Task: estimate the r2SCAN on r2SCAN+rVV10 geometries result for the reaction Sn-O + H2O → Sn-OH + H-O of one molecule with one Sn-O bond in SnO2 glass (one representative bond, d(Sn–O) = 2.05 Å, forming ∠Sn–O–Sn = 102° and 130°, attacked Sn bound to 6 O, leaving O to 3 Sn) (remark: not checked against measurements; a learned potential made the glass; other bonds change too; the search is unsure in glasses with a metal; includes a lasting rearrangement of the glass).
Answer: reactant complex energy with respect to the isolated molecule and the empty glass 1.58 eV

Task: estimate the r2SCAN+rVV10 result for the reaction Ge-Ge + H2O → Ge-OH + H-Ge of one molecule with one Ge-Ge bond in GeSe glass (attack on Ge bonded to 2 Se and 2 Ge at one representative 2.47 Å bond, displacing Ge bonded to 2 Se and 2 Ge at 91°, 102° and 151° to the breaking bond) (remark: not checked against measurements; a learned potential made the glass).
Answer: reactant complex energy with respect to the isolated molecule and the empty glass -0.53 eV

Q: What does r2SCAN on r2SCAN+rVV10 geometries give for the reaction Si-H + CH3OH → Si-OCH3 + H2 of one molecule with one Si-H bond in amorphous Si40C44H60 (SiC:H, [H] = 42 at.%) (one site selected for low TS energy, d(Si–H) = 1.49 Å, attacked Si with 1 H and 3 C neighbors, leaving H with 1 Si) (remark: not checked against measurements; the glass is a bond-switching model)?
A: The reactant complex energy with respect to the isolated molecule and the empty glass is -0.05 eV.

Q: What does rev-vdW-DF2 on r2SCAN+rVV10 geometries give for the reaction Si-O + H2S → Si-SH + H-O of one molecule with one Si-O bond in phosphosilicate glass with one P to eight Si (modelled as Si32P4O74) (at one 1.62 Å bond picked as typical, with the attacked Si bonded to 4 O, and the leaving O to 2 Si at an angle of 148° to the bond) (remark: not checked against measurements; the glass is a bond-switching model)?
A: The reactant complex energy with respect to the isolated molecule and the empty glass is 0.79 eV.

Task: estimate the r2SCAN on r2SCAN+rVV10 geometries result for the reaction Se-Se + H2O → Se-OH + H-Se of one molecule with one Se-Se bond in amorphous As2Se3 (at one 2.36 Å bond picked for a low product, with the attacked Se bonded to 1 Se and 1 As, and the leaving Se to 1 Se and 1 As at an angle of 108° to the bond) (remark: not checked against measurements; a learned potential made the glass).
Answer: reactant complex energy with respect to the isolated molecule and the empty glass -0.33 eV

Task: estimate the rev-vdW-DF2 on r2SCAN+rVV10 geometries result for the reaction Si-H + HCl → Si-Cl + H2 of one molecule with one Si-H bond in Si52N56H16 supercell representing Si-rich amorphous SiN:H with 13 at% H (typical bond, 1.49 Å, Si bonded to 1 H, 1 N, 2 Si, leaving H bonded to 1 Si) (remark: not checked against measurements; the glass is a bond-switching model).
Answer: reactant complex energy with respect to the isolated molecule and the empty glass -0.07 eV

Q: What does PBE0-D3(BJ) on r2SCAN+rVV10 geometries give for the reaction Ti-O + H2S → Ti-SH + H-O of one molecule with one Ti-O bond in TiO2 glass (local geometry of one bond selected for a low transition state: length 1.88 Å, Ti–O–Ti angles involving it 94° and 131°, 6 O nearest neighbours at the attacked Ti, 3 Ti at the leaving O) (remark: not checked against measurements; a learned potential made the glass; other bonds change too; the search is unsure in glasses with a metal; includes a lasting rearrangement of the glass)?
A: The reactant complex energy with respect to the isolated molecule and the empty glass is 0.09 eV.

Task: estimate the r2SCAN+rVV10 result for the reaction B-N + H2S → B-SH + H-N of one molecule with one B-N bond in threefold-coordinated (sp²) amorphous BN (one representative bond, d(B–N) = 1.46 Å, forming ∠B–N–B = 121° and 129°, attacked B bound to 3 N, leaving N to 3 B) (remark: not checked against measurements; the glass is a bond-switching model).
Answer: reactant complex energy with respect to the isolated molecule and the empty glass -0.53 eV